Simulation summary

With HSE06-D3(BJ)//r²SCAN+rVV10, we obtain for dichlorodimethylsilane adsorbed on amorphous SiO2 with 4.1×10¹⁴ OH/cm² (1.45 nm² of surface per supercell) (remark: not checked against measurements; one patch of a glass that a learned potential made; the slab has a lower form) a molecular adsorption energy (negative if bound) of -0.93 eV.